Computed values

formula  symmetry  system  functional  μ(Cu) [μ_B]
Co  Fm3̄m  Cu impurity on the (111) surface, surface: vicinal (332) (unreconstructed), step: B (close-packed, triangular microfacet), terrace width: 11.3 Å, line density: 1 Cu/7.3 Å of step, site: substitutional Cu_Co (top layer, step foot)  GGA-PBEsol  0.1